Computed values

r2SCAN+U gives Ni2SiO4 (Fd-3m) an E(lowest collinear) − E(spin spiral) of 0.7 meV per magnetic atom, a spin-spiral rotation angle per unit length of 349 ° per nm, a pitch length of the magnetic spiral of 10 Å and a deviation from collinearity of the nearest mutually rotated spins in the spin spiral of 70 °. r2SCAN meta-GGA predicts that Fe5Ga3 (I4/mmm) has an E(lowest collinear) − E(spin spiral) of 0.0 meV per magnetic atom, a spin-spiral rotation angle per unit length of 0 ° per nm, a deviation from collinearity of the nearest mutually rotated spins in the spin spiral of 0.00 ° and a relative reduction in the energy cost of a spin twist due to competing magnetic couplings of 55 %. r2SCAN+rVV10 gives 2H-NbSe₂ an E(lowest collinear) − E(spin spiral) of 0.0 meV per magnetic atom, a deviation from collinearity of the nearest mutually rotated spins in the spin spiral of 0.00 ° and a spin-spiral rotation angle per unit length of 0 ° per nm. r2SCAN meta-GGA predicts that As4 Co1 Fe3 (#6) has an E(lowest collinear) − E(spin spiral) of 0.0 meV per magnetic atom, a spin-spiral rotation angle per unit length of 0 ° per nm and a deviation from collinearity of the nearest mutually rotated spins in the spin spiral of 0.00 °.